Computed values

[DFT (PBEsol)] K2Cu2MnCdS4 in P-4m2, 1 + 1 superlattice: E_form = -0.68 eV atom⁻¹
[SCAN] Ge3Se2SnTe2 in Pm (remark: doubtful: it includes the strain energy of another functional's geometry): E_form = -0.09 eV atom⁻¹
[DFT-LDA] GeMg2O6Sn in Pm, SL with (m, n) = (2, 2) (remark: doubtful: it includes the strain energy of another functional's geometry): E_form = -2.10 eV atom⁻¹
[PET-OMat-S (machine-learned potential)] BaPtAl in P-6m2: E_form = -0.73 eV atom⁻¹